Computed values

Crystal & Space group & Functional & E$_{form}$ [eV per atom] \\
\hline
Nb$_2$TaSe$_5$ & P2$_1$/c & r2SCAN+rVV10 & -1.0 \\